First-principles data

[HSE12s] (11-20)-oriented Co2NiCu surface (R3m, No. 160), 7.4 Å thick film (remark: doubtful): work function φ = 4.24 eV
[r²SCAN] (100)-oriented Sc2ZrGa2 surface (P4/mbm, No. 127), 11.4 Å thick film: work function φ = 3.61 eV